Within transition-state theory on r2SCAN+rVV10, one Cl2 molecule in amorphous SiO2 of low density (at one cell's bottleneck, in a ring of 8 Si and 8 O atoms, centred 2.86 Å from the nearest atom of the undisturbed glass, closest contact Cl to O 2.93 Å) (remark: not checked against measurements; the glass is a bond-switching model; may hold only below about 10^3 Pa; uncertain by an order of magnitude or more; a real film may be far more permeable) is found to have a common logarithm of that cell's permeation coefficient in mol/(m s Pa) for a dilute gas at 25 °C of -13.0.